Within DFT (r2SCAN), Ce2WC2 [P42/mnm] is found to have a density of 9.65 g/cm³, a signed distance to the hull of all other phases (positive above) of -36 meV/atom, a cohesive energy (E_coh) of 6.57 eV/atom and a DOS at EF of 1.00 per eV per atom.
Gd4C2I5 [Immm, orthorhombic] was studied in DFT (r2SCAN), where its density equals 6.21 g/cm³, its signed distance to the hull of all other phases (positive above) equals 32 meV/atom, its cohesive energy (E_coh) equals 4.64 eV/atom and its DOS at EF equals 0.12 per eV per atom.
rock-salt rubidium fluoride was studied in DFT (r2SCAN), where its density equals 3.88 g/cm³ and its cohesive energy (E_coh) equals 3.68 eV/atom. When RbF (Fm-3m) is measured, the density is 3.844 g/cm³ (NaCl structure, 298 K, X-ray density, X-ray diffraction) and the cohesive energy is 3.54 eV per atom (NaCl structure).
copper cadmium gallium telluride (CuCd2GaTe4) [Pmn2_1, orthorhombic] was studied in DFT (r2SCAN), where its density equals 5.80 g/cm³, its signed distance to the hull of all other phases (positive above) equals 24 meV/atom and its cohesive energy (E_coh) equals 2.68 eV/atom.
BaAg3Al2 [Cmcm] was studied in DFT (r2SCAN), where its density equals 6.37 g/cm³, its signed distance to the hull of all other phases (positive above) equals -15 meV/atom, its cohesive energy (E_coh) equals 3.26 eV/atom and its DOS at EF equals 0.45 per eV per atom.
Within DFT (r2SCAN), barium osmium boride (BaOsB) [P4/nmm, tetragonal] is found to have a density of 7.14 g/cm³, a signed distance to the hull of all other phases (positive above) of -2 meV/atom, a cohesive energy (E_coh) of 5.67 eV/atom and a DOS at EF of 0.78 per eV per atom.
Within DFT (r2SCAN), LiPdCu intermetallic [P4mm, tetragonal] is found to have a density of 7.78 g/cm³, a signed distance to the hull of all other phases (positive above) of 59 meV/atom, a cohesive energy (E_coh) of 3.41 eV/atom and a DOS at EF of 0.23 per eV per atom.
Within DFT (r2SCAN), Pd3Au13 intermetallic [C2/m, monoclinic] is found to have a density of 17.58 g/cm³, a signed distance to the hull of all other phases (positive above) of 0 meV/atom, a cohesive energy (E_coh) of 3.59 eV/atom and a DOS at EF of 0.28 per eV per atom.
Within r2SCAN+rVV10, ZnInGaO4 (indium gallium zinc oxide) [P2_1/m, monoclinic] is found to have a density of 6.42 g/cm³, a signed distance to the hull of all other phases (positive above) of 20 meV/atom and a cohesive energy (E_coh) of 4.61 eV/atom. When ZnInGaO4 (R-3m) is measured, the density is 6.1 g/cm³ (single crystal, epitaxial film, X-ray reflectivity).
SiAs (silicon arsenide) [P6_3/mmc, hexagonal] was studied in r2SCAN+rVV10, where its density equals 3.73 g/cm³, its signed distance to the hull of all other phases (positive above) equals 15 meV/atom and its cohesive energy (E_coh) equals 4.04 eV/atom. Experiment gives SiAs (C2/m) a density of 3.76 g/cm³.
Ta2NbIr [Fm-3m] was studied in DFT (r2SCAN), where its density equals 16.12 g/cm³, its signed distance to the hull of all other phases (positive above) equals 80 meV/atom, its cohesive energy (E_coh) equals 7.81 eV/atom and its DOS at EF equals 0.28 per eV per atom.
monoclinic Nb6C5 was studied in DFT (PBEsol), where its density equals 7.80 g/cm³, its signed distance to the hull of all other phases (positive above) equals -67 meV/atom and its DOS at EF equals 0.36 per eV per atom.
GaAlAsP [I212121] was studied in DFT (r2SCAN), where its density equals 3.90 g/cm³, its signed distance to the hull of all other phases (positive above) equals 19 meV/atom and its cohesive energy (E_coh) equals 3.75 eV/atom.
mercury cadmium molybdenum telluride (Hg7Cd24MoTe32) [P-42m, tetragonal] was studied in r2SCAN+rVV10, where its density equals 6.22 g/cm³, its signed distance to the hull of all other phases (positive above) equals 46 meV/atom, its cohesive energy (E_coh) equals 2.31 eV/atom and its DOS at EF equals 0.00 per eV per atom.
Within hybrid DFT (HSE06), bismuth indium oxide (BiInO2) [P6_3/mmc, hexagonal] is found to have a density of 8.88 g/cm³ and a signed distance to the hull of all other phases (positive above) of 84 meV/atom.
PdSi [P4/nmm] was studied in DFT (r2SCAN), where its density equals 7.86 g/cm³, its signed distance to the hull of all other phases (positive above) equals 60 meV/atom, its cohesive energy (E_coh) equals 4.84 eV/atom and its DOS at EF equals 0.23 per eV per atom. In the lab, PdSi (MnP type, Pnma) shows a density of 7.62 g/cm³ (X-ray density).